{"formula": "vacancy-ordered double perovskite Cs₂TeBr₆", "sg": "Fm3̄m", "xc": "r2SCAN+rVV10 with independent particles and r2SCAN+rVV10's gap", "independent-particle electronic dielectric constant": 5.12, "difference in optical absorption threshold between polarizations [eV]": 0.00}
{"formula": "Pt₄PbSb₃", "sg": "Imm2", "xc": "DFT-r2SCAN", "r2SCAN superconducting gap anisotropy on the Fermi surface [%]": 64, "coherence length ξ of the defect-free superconductor calculated with the r2SCAN functional [nm]": 495, "intrinsic London penetration depth calculated with r²SCAN [nm]": 48, "λ_ep⟨(ħω)²⟩ [meV²]": 59, "logarithmic average phonon frequency ω_log in r2SCAN [meV]": 7.9}